Computed values

Task: estimate the PET-OMat-S (machine-learned potential) result for NbHfC (Cm).
Answer: atomic volume 15.3 Å3/atom

Task: estimate the PBEsol result for Fe$_6$MgGe$_6$(10-11) surface (P6/mmm) (7.5-Å-thick slab).
Answer: average nearest-neighbor distance ⟨d$_{NN}$⟩ 2.427 Å, vertical distance between the film's topmost and bottommost nuclei 6.475 Å and minimum atomic pair distance r$_{min}$ 2.286 Å

Task: estimate the PET-OMat-S (machine-learned potential) result for silver substituting for gold (AgAu) in AuNi$_4$Tm (F-43m) (1 in every 4 substituted).
Answer: substitution energy E$_{sub}$ 0.53 eV

Q: What does SG4 give for ZrRhCuSi2 (I-4m2) (remark: doubtful: it includes the strain energy of another functional's geometry)?
A: The heat of formation is -0.85 eV per atom.

Task: estimate the HSE12s result for TlMoOCl$_4$ (C2).
Answer: magnetization M 0.14 Bohr magnetons per atom

Q: What does PBEsol give for AlInSe$_2$(0 0 1) surface (C2/c) (7.4-Å-thick slab)?
A: The surface energy γ is 0.53 J/m^2.

Task: estimate the PBEsol+DMFT result for Cr8Co (I4/mmm).
Answer: largest local d moment surviving at long times in the paramagnet 0.807 μB and maximum instantaneous local moment of a d shell 1.998 μB

Task: estimate the HSE06 result for neutral ruthenium on the cobalt site (RuCo) (next to 8 Al, 4 Co and 2 Ru) in Al$_2$CoRu (Pmm2) (24-site supercell).
Answer: mean density of states in a window of roughly ±0.4 eV centred on E$_F$ 0.344 states/eV per atom